Formula & Space group & Case & Theory & Remark & Result \\
\hline
HCO* ⟶ CH* + O* at the Si-terminated (011) facet of IrSi (lattice constants b < a < c) & - & - & harmonic transition-state theory on optB88-vdW//rev-vdW-DF2 & the same calculation in rev-vdW-DF2 missed its lab check on barriers & log10 of the forward rate constant in s⁻¹ at 200 °C 1.4; log10 of the forward rate constant in s⁻¹ at 300 °C 3.5; log10 of the forward rate constant in s⁻¹ at 400 °C 4.9; log10 kb (s⁻¹ per site, unit coverages) at 300 °C 11.6 \\
Co at the (11-21)[1-100] symmetric tilt grain boundary in hcp Ru & - & substituting for Ru, 1.19 solute atoms per nm² & r2SCAN + Landauer transport & this method missed its lab check on pure metals' clean boundaries; what a magnetic solute adds depends strongly on the functional; the functionals differ on the solute's moment; may not be converged & increase in resistance-area product over the clean boundary 0.035 fΩ m²; specific resistance (resistance × area) 0.431 fΩ m²; ⟨R⟩, average electron reflection probability 40.3 %; Landauer conductance per unit area 0.9345 ×10¹⁵ S/m² \\
gallium(III) arsenide (GaAs) & F-43m, No. 216 & Si_Ga substitutional defect at a 90° Shockley partial with Ga core, Burgers vector 1/6⟨112⟩, line along ⟨110⟩, glide plane (111), core structure: glide set, with the double-period reconstruction, one defect per 16.0 Å of line & r2SCAN & this method missed its lab check in Si; includes the potential of a charged line, which depends on the cell & dislocation binding energy for a Fermi level 0.21 eV above the valence band maximum, positive if attractive 0.69 eV; dislocation binding energy for a Fermi level 0.82 eV above the valence band maximum, positive if attractive 0.69 eV \\
gas-phase ion-pair formation e⁻ + AlMe(NH2)2 → AlMe(NH2)⁺ + NH2⁻ + e⁻ & - & - & CCSD(T)//ωB97X-D3(BJ) & not checked against measurements & thermodynamic threshold (T = 0 K) 10.32 eV \\
Ga2O3 in the amorphous state & - & Ga atom (bonded to 6 O at 1.90 to 2.10 Å), defect-free, quenched sample 3 & r2SCAN & such values missed their lab check; a learned potential made the glass & ⁷¹Ga quadrupolar coupling constant C_Q -13.8 MHz; asymmetry ηQ of the quadrupole coupling tensor 0.34 \\
AlBrI2* → AlI2* + Br* on the Al-terminated Al3Ti(110) surface & - & - & harmonic transition-state theory on RPBE//rev-vdW-DF2 & - & log10 of the forward rate constant in s⁻¹ at 200 °C 11.7; log10 of the forward rate constant in s⁻¹ at 300 °C 11.8; log10 of the forward rate constant in s⁻¹ at 400 °C 11.9; log10 kb (s⁻¹ per site, unit coverages) at 300 °C 11.1; log10 of the reactive uptake coefficient per gas-surface collision at T = 300 °C 0.0 \\
clean W(110) surface & - & butylamine adsorbed, 1.13 nm² cell, gas at 10 Pa & transition-state theory on rev-vdW-DF2//r2SCAN+rVV10 & this method missed its lab check on desorption & common logarithm of the fraction of sites occupied by the intact molecule at equilibrium at 250 °C, disregarding reactions 0.0 \\
rutile TiO2 with 2 La_Ti and 1 V_O per 8-f.u. cell & - & lowest arrangement found, (110) film at 0% biaxial strain, space group P1, the ideal rutile cell's axes a ≤ b & LDA & not checked against measurements; the rutile cell is partly reconstructed; for one orientation of the dopants; undoped rutile TiO2 comes out much too soft; includes local shifts around the defects & average Ti polar off-centering along a 0.033 Å; polar displacement parallel to b averaged over titanium sites 0.023 Å; average polar shift of Ti in the c direction 0.047 Å; ionic polarization calculated from formal charges 7.9 μC/cm2 \\
H2SO4-induced splitting of Si(OSiH3)F2-OSiH3 (SiO2 model cluster) at its Si–O bond under aqueous conditions & - & 3 further explicit waters, etchant at 1 mol/L, its parts already together, associative path & r2SCAN-D4/SMD//B3LYP-D4 & this method missed its lab check & ΔG‡(25 °C, largest rise from reactants or any earlier minimum) 69.0 kJ mol⁻¹; log10 of the reaction rate per bond in 1/s from the Eyring equation at 25 °C with the preassociated etchant complex at 1 M 0.7 \\
gas-phase ion-pair formation e⁻ + nBuOH → nBu⁺ (rearranged) + OH⁻ + e⁻ & - & parent molecule: 1-butanol & B2GP-PLYP-D3(BJ)//ωB97X-D3(BJ) & not checked against measurements & thermodynamic threshold (T = 0 K) 9.19 eV \\
RuH* + H* → Ru* + H2* step on the Al-terminated (100) facet of RuAl & - & - & rev-vdW-DF2 & the saddle is only one stage's, and another may be higher; DFT didn't follow the whole path & Ru-H separation at the saddle point for the dissociating bond 1.68 Å; hydrogen–hydrogen distance in the transition state (bond being made) 1.25 Å; imaginary frequency of the transition state (magnitude, rigid slab) 740 1/cm; net Bader charge on the adsorbate in the activated complex -1.87 e; E_ZPE(TS) − E_ZPE(IS) -0.05 eV \\
neutral Be atom interacting with a neutral N atom in vacuum & - & lowest electronic state found, spin-unrestricted & scalar-relativistic r2SCAN & - & difference between the numbers of majority- and minority-spin electrons at 0.25 Å 1; difference between the numbers of majority- and minority-spin electrons at 0.3 Å 1; difference between the numbers of majority- and minority-spin electrons at 0.35 Å 1; difference between the numbers of majority- and minority-spin electrons at 0.4 Å 1; difference between the numbers of majority- and minority-spin electrons at 0.45 Å 1; difference between the numbers of majority- and minority-spin electrons at 0.5 Å 1 \\